1. VW2Ge3Si3 (space group Cm): PBEsol a 12.55 Å, b 3.234 Å, c 7.985 Å
2. HfTiO4 (space group P2/c), (001) surface, 5.1 Å film: PBE calculated energy gap 2.86 eV [lab value: HfTiO4 (orthorhombic, Pbcn): optical gap 3.42 eV (film, annealed, indirect allowed transition, XPS Hf:Ti 0.38:0.62, optical absorption)]
3. BiScSTe2 (space group R3m), sheet, 2 layers: HSE06 calculated direct band gap 0.331 eV
4. Rb4IrAuC4 (space group P-3m1), (11-20) surface, 8.3 Å film: HSE06@PBE (remark: doubtful: the k-mesh, or the interpolation on it, may be too coarse) calculated direct band gap 0.861 eV
5. Hf5N5O2 (space group C2/m): PBE density of states within about 0.4 eV of the Fermi energy 0.112 states/eV per atom
6. In4Se3S (space group Cm), sheet, 1 layer: TPSS (remark: doubtful) electron affinity χ 4.26 eV
7. PdNiGaAl (space group P4mm): PBE (remark: doubtful: it includes the strain energy of another functional's geometry) formation energy from the elements -0.57 eV/atom
8. lead fluoride (PbF₂) (space group P4₁2₁2), (001) face, 6.0 Å thick film: optB86b-vdW calculated direct band gap 4.284 eV [lab value: bulk PbF2 (CaF2 type, Fm-3m): band gap 5.0 eV (approximate)]
9. γ-CuTi-type ZrAg(100) slab, 5.2 Å thick film: LDA workfunction 3.86 eV
10. 3R-niobium disulfide (space group R3m), isolated sheet, thickness 1 layer: MACE-MPA-0 (machine-learned potential) (remark: doubtful: it includes the strain energy of another functional's geometry) formation energy from the elements -1.02 eV/atom
11. molybdenum ditelluride (MoTe₂) (space group P2₁/m), selenium substitutional on tellurium (site 3 of 4), substitution level 1/16: PBE+D3(BJ) a 6.321 Å, b 3.451 Å, c 13.30 Å, mean distance between the dopant and its 3 nearest neighbours 2.522 Å, relative change in volume per atom -0.837 %
12. Heusler Ni₂MgSn: PBEsol density of states within about 0.4 eV of the Fermi energy 0.538 states/eV per atom